We ran r2SCAN on N1 Ti1 W1 (#12) and found that its avg. NN distance at the Ti site (3 neighbors) is 2.056 Å.

When C2 Ta3 Ti1 (#6) is calculated with r2SCAN, the avg. NN distance at the Ti site (3 neighbors) is 2.159 Å.